According to HSE06-D3(BJ)//r2SCAN+rVV10, the reaction O-H* + O-Zr(OH)3* → (O)2Zr(OH)2* + H2O (condensation; following O-H* + ZrCl4 → O-ZrCl3* + HCl and then O-ZrCl3* + H2O → O-ZrCl2(OH)* + HCl and then O-ZrCl2(OH)* + H2O → O-ZrCl(OH)2* + HCl and then O-ZrCl(OH)2* + H2O → O-Zr(OH)3* + HCl; the grafted Zr is bonded to one O and one OH of the surface) on SiO2 (amorphous, OH coverage 4.1 nm⁻²) (A_cell = 1.45 nm²) (remark: not checked against measurements; may be largely strain; one patch of a glass that a learned potential made) has a barrier height ΔE‡ of 0.47 eV, a reverse barrier from the adsorbed products of 0.44 eV and an overall barrier height including desorption, max(Ej − Ei) over all states i and later states j of 0.47 eV.